DFT results

Task: estimate the DFT-HSE06 result for the (101) surface plane of F5 K2 Pd1 Rb1 (P4/mbm) (F-terminated, with F, RbPd (out of RbPdF) and F beneath, from the bulk band edges).
Answer: E_vac − E_VBM 7.89 eV

Q: What does DFT-r2SCAN give for the (010) surface of Ca3Si2O7 (P21/c) (ending in Ca over Ca, Ca and 3 O)?
A: The surface energy γ is 0.93 J m⁻².